Calculated properties

r2SCAN+D3(BJ) predicts that a neutral Ga vacancy (8-fold site) in Ca3Cu2Ga9 (space group C2/m) (28-atom cell, from the pure elements) has an E_f of 1.39 eV.

LDA predicts that a V_{Rh}⁰ center in YZnRhGe₂ (space group I4̄m2, No. 119) (25-atom cell, chemical potentials of the pure elements) (remark: doubtful: it includes the strain energy of another functional's geometry) has an E_f of 1.48 eV.

PET-MAD-S 1.6 (machine-learned potential) gives a V_{S}⁰ center (next to 2 Cd and 4 Mg) in Mg₂Cd₂S₃Te (space group Cmmm, No. 65) (32-atom cell, chemical potentials of the pure elements) an E_f of 2.95 eV.

HSE06 predicts that a Liᵢ⁰ center in La₂Y₃LuO₉ (space group P3m1, No. 156) (45-atom cell, chemical potentials of the pure elements) (remark: doubtful: it includes the strain energy of another functional's geometry) has an E_f of 2.10 eV.